Computed values

| compound | space group | method | remark | result |
|---|---|---|---|---|
| K2Li2TiS4 | C222 | r2SCAN+D3(BJ)+SOC | - | hole mass (harmonic mean over directions) 1.046 m_e |
| SrAsH | P2$_1$/m, #11 | PBEsol+SOC | doubtful: the gap is so narrow that the bands may be inverted | hole mass (harmonic mean over directions) 0.220 m_e |
| Cu2HgSiS4 | I-42m | GGA-PBEsol | - | hole mass (harmonic mean over directions) 0.326 m_e; shear modulus (Hill average) 30.44 GPa; Young's modulus (Hill average) 81.59 GPa; elastic constant C11 112.8 GPa; elastic constant C12 75.45 GPa; elastic constant C13 71.31 GPa |
| HgZnSSe | Cc, #9 | r2SCAN+D3(BJ) | - | hole mass (harmonic mean over directions) 0.183 m_e; energy of mixing from Hg2SSe and Zn2SSe in the I-42d structure 4.836 meV/atom |
| ZnSrBa$_2$S$_4$ | Cmmm, #65 | r²SCAN | - | hole mass (harmonic mean over directions) 0.562 m_e |
| AgMg2GaSe4 | I-42m | BEEF-vdW | doubtful | hole mass (harmonic mean over directions) 0.493 m_e |
| AlRbC$_2$O$_6$ | R-3, #148 | LDA | doubtful | hole mass (harmonic mean over directions) 3.483 m_e |
| CdLiKO$_2$ | P3m1, #156 | vdW-DF-cx | - | hole mass (harmonic mean over directions) 1.006 m_e |
| Y$_4$CdSe$_7$ | Cm, #8 | PBEsol+U | - | hole mass (harmonic mean over directions) 0.518 m_e |
| K$_2$GeCl$_6$ | I4/m, #87 | SCAN | doubtful | hole mass (harmonic mean over directions) 1.904 m_e |
| PbMgK$_2$Te$_4$ | I-42m, #121 | WC | doubtful: the gap is so narrow that the bands may be inverted | hole mass (harmonic mean over directions) 0.620 m_e |
| ZnCuAgSiTe$_2$Se$_2$ | P1, #1 | GGA-PBEsol | - | hole mass (harmonic mean over directions) 0.220 m_e; shear modulus (Hill average) 22.42 GPa; Young's modulus (Hill average) 59.78 GPa; highest zone-centre vibration of the computed cell 360.4 cm⁻¹; energy of mixing from AgCuZnSiSe4 and AgCuZnSiTe4 in the I-4 structure 10.51 meV/atom; Poisson's ratio (Hill average) 0.333 |
| HgCd$_2$S$_2$Te | I-4m2, #119 | r²SCAN | - | hole mass (harmonic mean over directions) 0.180 m_e |
| AlFeBiLaO$_6$ | R3, #146 | rMGGAC | not the ground state | hole mass (harmonic mean over directions) 2.140 m_e; largest spin moment on one atom 4.189 μB |
| ZrAg$_3$KSe$_4$ | P-43m, #215 | TASK | - | hole mass (harmonic mean over directions) 0.804 m_e |
| ZrHfPb$_2$O$_6$ | P1, #1 | MS0 | - | hole mass (harmonic mean over directions) 0.730 m_e |
| Ir$_3$CoSb$_4$TeSe$_3$ | R3, #146 | vdW-DF | - | hole mass (harmonic mean over directions) 0.429 m_e |
| BiMgBaF | P4/nmm, #129 | GGA-PBEsol | doubtful | hole mass (harmonic mean over directions) 0.325 m_e |
| Al2STe2 | Imm2 | MGGAC | doubtful | hole mass (harmonic mean over directions) 0.748 m_e |
| ZrHfMg$_2$N$_4$ | P2/m, #10 | LDA | - | hole mass (harmonic mean over directions) 0.471 m_e |
| PtTeO$_3$ | P2$_1$/m, #11 | r2SCAN+rVV10 | - | hole mass (harmonic mean over directions) 1.721 m_e; highest zone-centre vibration of the computed cell 726.1 cm⁻¹ |
| YBO$_2$Se | Cmc2$_1$, #36 | LMBJ | doubtful | hole mass (harmonic mean over directions) 0.982 m_e |
| SnMgS$_3$ | R-3, #148 | r2SCAN+SOC | - | hole mass (harmonic mean over directions) 0.815 m_e |
| AuBaSi$_2$P$_3$ | P2$_1$/m, #11 | GGA-PBEsol | - | hole mass (harmonic mean over directions) 0.431 m_e; shear modulus (Hill average) 22.49 GPa; Young's modulus (Hill average) 57.40 GPa; Poisson's ratio (Hill average) 0.276; longitudinal speed of sound in a polycrystal 3.780 km/s |
| VLiN$_2$ | I-42d, #122 | r²SCAN | - | hole mass (harmonic mean over directions) 1.384 m_e |
| Al$_3$GaIn$_4$Sb$_8$ | I-4m2, #119 | TASK | - | hole mass (harmonic mean over directions) 0.128 m_e |
| GaRbCl$_3$ | C2/m, #12 | GGA-PBEsol | - | hole mass (harmonic mean over directions) 2.625 m_e; shear modulus (Hill average) 2.72 GPa; Young's modulus (Hill average) 7.30 GPa; Poisson's ratio (Hill average) 0.342; longitudinal speed of sound in a polycrystal 2.040 km/s; transverse speed of sound in a polycrystal 1.000 km/s |
| Cs5AgO2Te | P4/mmm | GAM | doubtful | hole mass (harmonic mean over directions) 1.876 m_e |
| MoNa$_2$F$_5$ | P4/mmm, #123 | TPSS | not the ground state; doubtful | hole mass (harmonic mean over directions) 2.458 m_e |
| Sn$_3$HfS$_4$Se$_4$ | P3m1, #156 | LDA | doubtful | hole mass (harmonic mean over directions) 0.500 m_e |
| InMnGaF6 | P312 | r²SCAN | - | hole mass (harmonic mean over directions) 2.821 m_e; largest spin moment on one atom 4.437 μB |
| BiGaTeSe | Cm, #8 | r²SCAN | doubtful | hole mass (harmonic mean over directions) 0.080 m_e |